Within DFT-r2SCAN, monoclinic Nb₂PSe₂ [P2₁/m] is found to have a density of 6.24 g/cm³, an energy above competing phases of 116 meV/atom, a cohesive energy of 5.19 eV/atom and a states at Fermi level of 0.39 per eV per atom.
Within DFT-r2SCAN, NdRu2P2 [I4/mmm] is found to have a density of 8.06 g/cm³, an energy above competing phases of -51 meV/atom and a states at Fermi level of 0.38 per eV per atom.
hexagonal thorium oxycarbonate (ThO(CO₃)) [P-62c] was studied in r2SCAN+rVV10, where its density equals 7.42 g/cm³, its energy above competing phases equals -15 meV/atom and its cohesive energy equals 7.14 eV/atom.
Within DFT-r2SCAN, cubic Co₂MnNb [Fm-3m] is found to have a density of 8.32 g/cm³, an energy above competing phases of -70 meV/atom, a cohesive energy of 4.99 eV/atom and a states at Fermi level of 0.48 per eV per atom.
Within DFT-r2SCAN, YBi3O6 [R-3] is found to have a density of 7.79 g/cm³, an energy above competing phases of 88 meV/atom and a cohesive energy of 4.66 eV/atom.
triclinic As₁₅Bi₂Nd₁₅O₆₄ [P1] was studied in DFT-r2SCAN, where its density equals 6.08 g/cm³ and its energy above competing phases equals 28 meV/atom.
Within DFT-r2SCAN, monoclinic Nb₉O₂₅P [C2] is found to have a density of 4.48 g/cm³, an energy above competing phases of -8 meV/atom and a cohesive energy of 6.64 eV/atom.
rhombohedral Mo₂ScTc₂Ti₂ [R-3m] was studied in DFT-r2SCAN, where its density equals 7.91 g/cm³, its energy above competing phases equals 78 meV/atom, its cohesive energy equals 5.59 eV/atom and its states at Fermi level equals 0.79 per eV per atom.
Ni6Cu12O [P21/m] was studied in DFT-r2SCAN, where its density equals 8.84 g/cm³, its energy above competing phases equals 103 meV/atom, its cohesive energy equals 4.10 eV/atom and its states at Fermi level equals 0.46 per eV per atom.
Li2Sc2Hf3N6 [R-3m] was studied in DFT-r2SCAN, where its density equals 8.52 g/cm³, its energy above competing phases equals 8 meV/atom, its cohesive energy equals 6.36 eV/atom and its states at Fermi level equals 0.15 per eV per atom.
Within DFT-r2SCAN, rhombohedral BaBiO₆TlW [R3] is found to have a density of 8.81 g/cm³, an energy above competing phases of 86 meV/atom and a cohesive energy of 5.21 eV/atom.
Within HSEsol, orthorhombic BaMg₁₆Te₃₂Zn₁₅ [F222] is found to have a density of 4.66 g/cm³.
Within DFT-PBEsol, trigonal B₃Bi₂GaHf₃ [P321] is found to have a density of 11.24 g/cm³, an energy above competing phases of 111 meV/atom and a states at Fermi level of 0.31 per eV per atom.
Within DFT-r2SCAN, trigonal C₂TeZr₃ [P-3m1] is found to have a density of 7.10 g/cm³, an energy above competing phases of 55 meV/atom, a cohesive energy of 6.73 eV/atom and a states at Fermi level of 0.31 per eV per atom.
Within r2SCAN+rVV10, hexagonal C₁₄O₃Sr₃ [P-6] is found to have a density of 3.26 g/cm³, an energy above competing phases of 49 meV/atom, a cohesive energy of 6.98 eV/atom and a states at Fermi level of 0.02 per eV per atom.
triclinic AsBa₄LaS₁₆Sr₁₂ [P-1] was studied in r2SCAN+rVV10, where its density equals 3.96 g/cm³, its energy above competing phases equals 25 meV/atom and its cohesive energy equals 5.03 eV/atom.
trigonal S₁₁Se₁₁Te₂W₁₂ [P31m] was studied in r2SCAN+D4, where its density equals 8.44 g/cm³ and its energy above competing phases equals 21 meV/atom.
Within r2SCAN+rVV10, rhombohedral K₂Mg₅O₃₀Sb₆Sr₂TeTi₂ [R3] is found to have a density of 4.90 g/cm³ and a cohesive energy of 5.00 eV/atom.
Within DFT-r2SCAN, hexagonal AuC₂V₃ [P6₃/mmc] (no spin) is found to have a density of 9.22 g/cm³, a cohesive energy of 5.94 eV/atom and a states at Fermi level of 0.446 per eV per atom.
trigonal Be₂MnN₂ [P-3m1] was studied in DFT-r2SCAN, where its density equals 4.23 g/cm³, its energy above competing phases equals 135 meV/atom and its cohesive energy equals 4.95 eV/atom.
Within DFT (LDA), hexagonal B₁₆WZr₇ [P6/mmm] is found to have a density of 7.13 g/cm³, an energy above competing phases of 21 meV/atom and a states at Fermi level of 0.19 per eV per atom.
cubic AuBa₂Bi [Fm-3m] was studied in r2SCAN+rVV10, where its density equals 7.97 g/cm³, its energy above competing phases equals 24 meV/atom and its cohesive energy equals 3.73 eV/atom.
cubic Be₄₉C₁₇N₁₀ [F-43m] was studied in DFT-r2SCAN, where its density equals 2.55 g/cm³, its energy above competing phases equals 41 meV/atom and its cohesive energy equals 5.34 eV/atom.
LaTa3O9 [P63/m] was studied in DFT-r2SCAN, where its density equals 5.95 g/cm³, its energy above competing phases equals 354 meV/atom and its cohesive energy equals 7.07 eV/atom.